CaBi, (101̄0) thin film, about 13 Å thick, with Ba for the outermost Ca
functional: rev-vdW-DF2
theoretical band gap: 0.00 eV

Rb₂TeBr₄I₂ in #87, Cl_Br, 1 in 20
functional: r2SCAN
theoretical widest gap in the density of states around EF: 1.972 eV
theoretical electronic gap between occupied and empty levels: 1.972 eV

La₂Pd₄As₃Te in #115, Bi_As (4-fold site), 16.7% Bi
functional: r2SCAN
unit-cell edge length a: 4.499 Å
c: 10.58 Å
⟨dNN⟩ (dopant site, 4-fold coordination): 2.859 Å
atomic volume change ΔΩ/Ω0: 3.188 %

α-Sn in Fd-3m, Re substituting for Sn, 1 in 32
functional: AM05
remark: doubtful
density of states within about 0.4 eV of the Fermi energy: 0.261 states/eV per atom

GaAl₄As₂Sb₃(100) surface in #119, 4.2 Å film
functional: HISS
electron affinity (EA): 3.66 eV

Pt₂NiZn(100) surface in #139, 5.8 Å film
functional: AM05
work function φ: 4.80 eV

Rb₂NaZrOF₅(100) surface in #107, 9.2 Å film
functional: PBEsol
surface formation energy: 0.33 J/m2

ZrNiCuAl in #216, Fe_Cu, 1 in 8
functional: PET-OMat-S (machine-learned potential)
energy of substitution: 0.28 eV